Compound	Symmetry	System	Functional	Remark	Density of states within about 0.4 eV of the Fermi energy [states/eV per atom]
V5S4	I4/m	-	r²SCAN+D3(BJ)	-	0.574
Ta2Co	I4/mcm	Pd substituting for Co, 1 in 8	PBEsol	doubtful: the average over energy may be far from the value at the Fermi level itself, and can even change the other way	0.894
TaW2	I4/mmm	neutral W vacancy, 27-atom cell	optB88-vdW	-	0.538
YPd6Ga4	P-6m2	Cd_Ga (9-fold site), 1 of 12 replaced	PBEsol	-	0.401